First-principles data

Task: estimate the HSE06 result for Ti_Zn in zinc-blende ZnS (spin-polarized, total moment 0 μB at charge state +2 and 1 μB at charge state +1) (remark: such energies were too low in their lab check).
Answer: vertical emission energy if radiative (electron capture at charge +2) 2.24 eV, vertical photoionization energy (electron release from charge +1) 3.23 eV, vertical emission energy if radiative (hole capture at charge +1) 0.15 eV and vertical photoionization energy (hole release from charge +2) 1.13 eV

Task: estimate the optB88-vdW on rev-vdW-DF2 geometries result for an ordered monolayer of the phosphonic acid C4H11O3P (R-PO(OH)2 → RPO3* + H2, R = butyl) on bare Ag(111) surface (1-molecule cell, 3.47 molecules/nm²) (remark: not checked against measurements).
Answer: reaction energy per molecule (from the uncoated surface and the gas, negative if favourable) -0.49 eV

Q: What does r²SCAN ΔSCF on r²SCAN+rVV10 geometries give for an N atom (bonded to H, C and Si; donating an H bond to O; one of 2 alike) of intact adsorbed SiH2(NHtBu)2 on (2×2)-O_hcp/Ru(0001) at θ_O = 0.25 (adsorption density 0.57 nm⁻²) (remark: its lab check passed, but had no case like this; at best metastable, as a reacted form is lower)?
A: The core-level N 1s binding energy (from the Fermi level, calibrated to one measured line) is 397.80 eV.

Task: estimate the r²SCAN with half a core hole result for an O atom (of a hydroxyl; neighbours Zn at 1.96 Å (which has 4 O), Zn at 2.04 Å (4 O), Zn at 2.12 Å (4 O); H at 0.979 Å; 0.98 Å from the defect) at interstitial H (charge +1; as a hydroxyl; nearest metals Zn at 2.4 Å, Zn at 2.4 Å, Zn at 2.6 Å, Ga at 2.7 Å and Zn at 2.7 Å) in amorphous gallium-zinc oxide (1:1 Ga:Zn) (remark: such values missed their lab check; a learned potential made the glass; includes a lasting rearrangement of the glass).
Answer: shift of the onset of the O K-edge absorption (relative to the same atom without the defect) 1.87 eV and shift of the centroid of the O K-edge absorption (relative to the same atom without the defect) 1.72 eV

Task: estimate the HSE06 on r²SCAN geometries result for MgZnO₂ (Pmc21) with 6.25% of the Mg sites occupied by Mo (1.3×10²¹ cm⁻³) (ordered alloy, periodic array of neutral dopants, at the undoped r2SCAN lattice, site symmetry 1, no spin-orbit coupling) (remark: not checked against measurements; another form is close in energy, and other methods may prefer it).
Answer: Fermi level above the conduction band edge 1.066 eV

Q: What does r²SCAN ΔSCF on r²SCAN+rVV10 geometries give for an N atom (bonded to C and Ta) of intact adsorbed Ta(NtBu)(NEt2)3 on clean β-Si₃N₄(0001) surface (adsorption density 0.67 nm⁻²) (remark: not checked against measurements; the surface is metastable, as it has a lower form)?
A: The core-level N 1s binding-energy shift (relative to N bonded to C and Ta in gaseous Ta(NtBu)(NEt2)3) is 1.48 eV, the initial-state part of the N 1s shift (relative to N bonded to C and Ta in gaseous Ta(NtBu)(NEt2)3) is 2.42 eV and the final-state (screening) part of the N 1s shift (relative to N bonded to C and Ta in gaseous Ta(NtBu)(NEt2)3) is -0.94 eV.

Q: What does PBEsol on r²SCAN geometries give for interstitial Mg in amorphous Ru₄₆W₂₈N₂₆ (optimized from starting points in the largest free-volume pockets, avg. over sites) (remark: not checked against measurements; a learned potential made the glass; the glass settled further at some sites)?
A: The solution energy (against bulk Mg) is -0.64 eV.

Q: What does PBEsol give for vacancy-mediated Au diffusion on the Pt sublattice in Pt in Fm-3m (path: the lowest for long-range travel)?
A: The migration barrier is 1.36 eV.

Q: What does transition-state theory with Eckart tunneling on PW6B95-D3(BJ)//ωB97X-D3(BJ) give for Cu(Me-amd) + OH → Cu(CH₃NC(CH₂)NCH₃) + H₂O in the gas phase (Me-amd: N,N'-dimethylacetamidinate) (remark: not checked against measurements; in ωB97M-V at 300 °C it's limited by collisions, so only an upper bound; overstated, as the saddle lies below the reactants; the pair may be trapped as a complex)?
A: The log10 of the rate constant in cm³ molecule⁻¹ s⁻¹ (100 °C, high-pressure limit) is -9.2, the log10 of the rate constant in cm³ molecule⁻¹ s⁻¹ (200 °C, high-pressure limit) is -9.2, the log10 of the rate constant in cm³ molecule⁻¹ s⁻¹ (300 °C, high-pressure limit) is -9.2 and the log10 of the rate constant in cm³ molecule⁻¹ s⁻¹ (400 °C, high-pressure limit) is -9.4.

Task: estimate the DD-PBE0 on HSE06 geometries result for the V_Al–B_Al complex in wurtzite AlN in P6₃mc (charge -1, spin 1, about C1 symmetry, nucleus: Al with 4 N at 1.88 to 1.94 Å, 1.94 Å from the atom with the most spin).
Answer: quadrupole coupling eQVzz/h of ²⁷Al 5.07 MHz and net spin on the atom (in its Voronoi cell) 0.000 electrons

Q: What does HSE06 on r²SCAN+rVV10 geometries give for calcium and hafnium co-doped AlN, hexagonal BN-like polymorph with planarity enforced, 8.33% and 8.33% of cation sites respectively (lattice-matched in plane to wurtzite (0001), biaxially strained by -3%, one SQS supercell (Al₄₀Ca₄Hf₄N₄₈)) (remark: not checked against measurements)?
A: The highest filled level relative to the wurtzite film's (aligned at the anions) is 0.40 eV and the lowest empty level relative to the wurtzite film's (aligned at the anions) is 0.42 eV.

Task: estimate the PBEsol result for a kink in a close-packed, triangular-microfaceted step of type B bounding the (111) terrace of Al in Fm-3m (non-reconstructed (17 19 9) vicinal slab, 12.8 Å kink separation, 8.2 Å terrace width, mean for 11-coordinate aluminum atoms counting bonds up to 3.41 Å).
Answer: outward displacement from the bulk site (normal to the vicinal surface) 0.08 Å and mean change in its bond lengths from the bulk 0.2 %

Task: estimate the r²SCAN+rVV10 result for Re_6/ML-MoS₂ (ML = monolayer) (lowest-lying isomer found, unreacted with the support) (remark: this method missed its lab check; the intact adatom is only metastable).
Answer: binding energy per atom against isolated adatoms (positive if bound) 3.14 eV and energy to detach one atom as an isolated adatom 4.49 eV

Task: estimate the transition-state theory on RPBE with PBEsol's prefactor result for a single Mo adatom on Cu(111) with Mn in a quarter of its top layer (remark: not checked against measurements; functionals disagree on its spin; the added element's arrangement is assumed; the prefactor is assumed, and may be tenfold off).
Answer: rate per path of exchange with a surface atom (25 °C) 2.7e-06 s⁻¹, rate per path of exchange with a surface atom (100 °C) 0.012 s⁻¹, rate per path of exchange with a surface atom (250 °C) 170 s⁻¹ and rate per path of exchange with a surface atom (400 °C) 35000 s⁻¹

Task: estimate the r²SCAN on HSE06 geometries result for C on Si's site next to Si on C's site in 4H-SiC in P63mc (4H polytype, charge +1, spin 1/2, on the hexagonal site of C and the quasi-cubic site of Si, about Cs symmetry, nucleus: Si with 3 C at 1.86 to 1.87 Å and 1 Si at 2.21 Å, 2.21 Å from the atom with the most spin).
Answer: net spin on the atom (in its Voronoi cell) 0.000 electrons

Q: What does LAK on r²SCAN geometries give for an In atom (bonded to 6 O; to 5 O without the defect; 3.77 Å from the defect) at an O vacancy with one H 4.2 Å away (charge -1; as H on metal; the missing O was bonded to 2 In, 1 Ga and 1 Zn; the metals nearest to the vacant site are In at 1.6 Å, In at 2.0 Å, Zn at 2.2 Å, Ga at 3.3 Å and Ga at 3.4 Å) in amorphous InGaZnO4 (remark: such values missed their lab check, which had only other elements; a learned potential made the glass; metals trap two of the electrons, and in HSE06 such forms are almost never as stable as charge +1)?
A: The quadrupole coupling C_Q of ¹¹⁵In is 272 MHz.

Q: What does DD-PBE0 on HSE06 geometries give for the Ti_Hf–N_O complex in ordered Hf₀.₅Zr₀.₅O₂ in Pc (polar orthorhombic phase, Hf and Zr in alternate (001) planes, charge 0, spin 1/2, on the O site with 2 Hf and 1 Zr at a mean 2.11 Å, about C1 symmetry, nucleus: Ti with 1 N at 1.94 Å and 6 O at 2.02 to 2.32 Å, part of the defect, 1.94 Å from the atom with the most spin) (remark: this charge is never the stable one)?
A: The net spin on the atom (in its Voronoi cell) is -0.017 electrons.

Task: estimate the ωB97M-V//ωB97X-D3(BJ) result for the gas-phase dissociative electron attachment e⁻ + MgCp(tBu) → Mg(tBu)⁻ + Cp (remark: not checked against measurements).
Answer: thermochemical threshold energy at 0 K 2.59 eV

Q: What does HSE06-D3(BJ)//r²SCAN+rVV10 give for the reaction O-AlMe(OiPr)* + NH2 → O-AlMe(OCMe2)* + NH3 (hydrogen abstraction by a radical; following O-H* + AlMe2(OiPr) → O-AlMe(OiPr)* + CH4; the grafted Al is bonded to one O and one OH of the surface) on (101) surface of α-cristobalite SiO₂ with 4.9 Q³ silanols per nm² (periodic cell with a 1.63 nm² cross section) (remark: not checked against measurements; depends by tenths of an eV on whether the radical is hydrogen-bonded; depends on whether the radical takes a hydrogen bond; the saddle may be that of another motion)?
A: The activation barrier (from the adsorbed state) is 0.17 eV and the transition-state energy (relative to the separated reactants) is -0.58 eV.

Q: What does LC-ωPBE-D3(BJ)/SMD//B3LYP-D4 give for the acid hydrolysis of the Si-H bond of Si(GeH₃)₃-H (a cluster model of SiGe) with H₃O⁺ in aqueous solution (extra explicit H2O: 3, etchant: 1 mol/L, pathway: direct, no adduct) (remark: this method missed its lab check; probably too high, as the hydronium must stay beside the bond)?
A: The Gibbs energy of the reactant complex relative to the separated reactants (25 °C) is 34.1 kJ/mol, the Gibbs energy of the transition state relative to the separated reactants (Si-O forms, Si-H breaks and 3 H transfers, 25 °C) is 140.1 kJ/mol and the Gibbs energy of the product complex relative to the separated reactants (25 °C) is 3.7 kJ/mol.

Q: What does harmonic transition-state theory on RPBE//rev-vdW-DF2 give for the reaction AlH(Cp)* → Al(Cp)* + H* on Al-terminated D023-ZrAl3(110)?
A: The log10 of the forward rate constant in s⁻¹ (200 °C) is 12.1, the log10 of the forward rate constant in s⁻¹ (300 °C) is 12.3, the log10 of the forward rate constant in s⁻¹ (400 °C) is 12.4 and the log10 of the backward rate constant in s⁻¹ (300 °C, per site at unit coverages) is 11.3.

Q: What does HSE06 give for a Ga vacancy near the GaN(0001)/Al₂SiO₅ interface (in GaN, 6.1 Å from interface 1 (GaN (0001), Ga face, against Al₂SiO₅), 4 N neighbours) (remark: one site in one model; the defect moves or rebonds away from this site; this method missed its lab check)?
A: The isotropic N-14 hyperfine coupling of the atom with the most spin (charge state +2) is 54.6 MHz.

Task: estimate the r²SCAN + transition-state theory with a kT/h prefactor result for a Si dangling bond (backed by three Si, a centre of the Pb family) near the interface of SiO₂ layer on Si₀.₇₅Ge₀.₂₅(110) strained to match silicon in-plane (0.9 Å into the Si0.75Ge0.25 from interface 1, total charge +1, reaction: Si-H → bare Si + H in a nearby bond) (remark: one path at one site in one model; the same calculation in HSE06 missed its lab check).
Answer: log10 of the zero-point-corrected reverse rate per second (at 125 °C) 5.0 and log10 of the zero-point-corrected reverse rate per second (at 400 °C) 8.5

Task: estimate the r2SCAN result for a regular Ge-Ge bond near the interface of GeO2 on Ge(001) (model 2) (0.0 Å into the Ge from interface 1, total charge 0, reaction: Ge-Ge + HF → Ge-F + H-Ge) (remark: one path at one site in one model; may include a change elsewhere in the stack; the products have a lower arrangement; not checked against measurements).
Answer: energy of the final state relative to the neutral site alone and HF in the gas 0.34 eV

Q: What does HSE06-D3//r²SCAN+rVV10 give for HBr on the fully Si–F terminated Si(111) surface (molecularly adsorbed at 0.87 per nm²) (remark: not checked against measurements; an idealized termination)?
A: The adsorption energy (negative if bound) is -0.14 eV.

Task: estimate the rev-vdW-DF2 result for MoO₂Br₂ on the (321) surface of molybdenum precovered with 6.3 bromine atoms per nm² (simulation cell of 1.11 nm² in the surface plane) (remark: this method missed its lab check on clean surfaces; the layer rearranges into a higher form than its reference, and a lower one may exist; an adsorbed state may be short-lived; it may split as it lands).
Answer: change in adsorption energy from the clean surface (positive if weaker) 2.89 eV

Task: estimate the PBEsol + Landauer transport result for O at the Σ3 (112)[1-10] coherent twin boundary in bcc W (interstitial solute, N/A = 2.71 nm⁻²) (remark: the same calculation in r2SCAN missed its lab check on pure metals' clean boundaries; may not be converged).
Answer: specific resistance added to the clean boundary's 0.189 fΩ m², specific resistance 1.15 fΩ m², mean electron reflection probability 51.5 % and Landauer conductance per area 0.4464 ×10¹⁵ S/m²

Task: estimate the RPBE//r²SCAN+rVV10 result for the reaction O-H* + WCl5 → O-WCl4* + HCl (first ligand exchange) on hydroxylated monoclinic HfO₂(-111) with 2.3 terminal and 2.3 bridging OH/nm² (1.31 nm² slab cell) (remark: not checked against measurements).
Answer: reaction energy (from the separated reactants to the separated products) -0.71 eV, reaction energy (from the separated reactants to the adsorbed products, before desorption) -0.74 eV and desorption energy of the gaseous product 0.03 eV

Q: What does r²SCAN+rVV10 give for the etch step *Ga + *NH2 + HF(g) → *Ga-F + NH3(g) (HF turning NH2 into NH3; once the site has reacted with 1 HF) on GaN(10-10) surface with one NH₂ on every surface Ga atom and one H on every surface N atom (periodic slab with a lateral area of 0.99 nm²) (remark: the saddle covers only a later part of the step; the saddle may be that of another motion; charges from the smooth valence density)?
A: The Bader charge of the reacting N atom at the transition state is -1.39 e, the Bader charge of the reacting F atom at the transition state is -0.81 e and the Bader charge of the reacting H atom at the transition state is 0.69 e.

Task: estimate the rev-vdW-DF2//r²SCAN+rVV10 result for the reaction 1/2 O2(g) → O(surface) on clean GaAs(110) surface after uptake of 17.7 O atoms/nm² (lateral cell area of 1.35 nm²) (remark: r2SCAN+rVV10 missed its lab check on metals; a rebuilt layer, which a real surface needn't reach).
Answer: mean reaction energy (from zero up to this coverage) -2.38 eV and mean reaction energy (from 13.3 per nm² up to this coverage) -2.17 eV

Q: What does rev-vdW-DF2 give for SiHCl₃ adsorbate on CoSi₂(111) (Si termination) precovered with diisopropyl-diazabutadiene at 0.7 nm⁻² (1.49 nm² cell, iPr-dad: 1,4-diisopropyl-1,4-diazabutadiene) (remark: this method missed its lab check on clean surfaces)?
A: The adsorption energy (negative if bound) is -0.51 eV.

Task: estimate the r2SCAN result for the V_In–N_O complex in c-In₂O₃ (In site type: 6 × O at mean 2.19 Å, spin polarization 1 μB at q = +1 and 2 μB at q = 0, metastable minimum used for q = +1) (remark: one charge is never the lowest (negative U); from an extrapolated curve; such values missed their lab check).
Answer: relaxation energy (charge 0, from the geometry of charge +1) 1.32 eV and Huang Rhys factor (charge 0, from the geometry of charge +1) 47